rev-vdW-DF2 run on CH2OH(a) → CHOH(a) + H(a) on the Ru(10-11) facet (remark: this method missed its lab check) finished: energy barrier for the surface reaction from the adsorbed initial state = 0.34 eV
rev-vdW-DF2 run on surface reaction MoO(CH2CHCHCH2)_ads → MoO_ads + CH2CHCHCH2_ads over Mo(110) (remark: this method missed its lab check; close to its periodic image, so may depend on the cell's size) finished: energy barrier for the surface reaction from the adsorbed initial state = 1.00 eV